Mg3NbSbO8 in R3m by RPA@r²SCAN -> Mg3Sb2O8–Mg3Nb2O8 mixing energy (R-3m endmembers as reference) -0.105 meV per atom